gaseous InMe(OSiMe3)⁺, cation of: methyl(trimethylsiloxo)indium by ωB97M-V//ωB97X-D3(BJ) → lowest-energy spin multiplicity 1
gaseous SiCl3(CH2CH2CH2) by ωB97M-V//ωB97X-D3(BJ) → 2S+1 (ground state) 2
gaseous GeClBr2⁺, cation of: dibromochlorogermyl radical by ωB97M-V//ωB97X-D3(BJ) → lowest-energy spin multiplicity 1
gaseous IrF(CO), name: carbonylfluoroiridium by ωB97M-V//ωB97X-D3(BJ) → lowest-energy spin multiplicity 3
gaseous RhMe2⁻, anion of: dimethylrhodium by ωB97M-V//ωB97X-D3(BJ) → lowest-energy spin multiplicity 1
gaseous Zr(NEt2), name: (diethylamido)zirconium by ωB97M-V//ωB97X-D3(BJ) (remark: a ground state's spin is unsure) → lowest-energy spin multiplicity 2
gaseous MoCp(allyl)(CO)2 by ωB97M-V//PBE0-D3(BJ) → spin multiplicity 2S+1 of the electronic ground state 1
gaseous In(hmds), name: (bis(trimethylsilyl)amido)indium by ωB97M-V//ωB97X-D3(BJ) → lowest-energy spin multiplicity 1